Calculated properties

HSE06 with spin-orbit coupling gives monoclinic AgSb$_{2}$Se$_{3}$Cl (P2$_{1}$/m, #11) an excess of the least direct gap over the band gap by HSE06 with spin-orbit coupling of 0.12 eV and a narrowing of HSE06's band gap by spin-orbit coupling of 0.07 eV.
HSE06 with spin-orbit coupling predicts that Bi4CdTe7 (P-3m1) has an excess of the least direct gap over the band gap by HSE06 with spin-orbit coupling of 0.00 eV and a narrowing of HSE06's band gap by spin-orbit coupling of 0.82 eV.
HSE06 with spin-orbit coupling gives PbSiTe3 (Cmc21) an excess of the least direct gap over the band gap by HSE06 with spin-orbit coupling of 0.17 eV and a narrowing of HSE06's band gap by spin-orbit coupling of 0.26 eV.
HSE06 with spin-orbit coupling predicts that rubidium hexaiodopalladate (I4/mmm) has an excess of the least direct gap over the band gap by HSE06 with spin-orbit coupling of 0.44 eV and a narrowing of HSE06's band gap by spin-orbit coupling of 0.20 eV.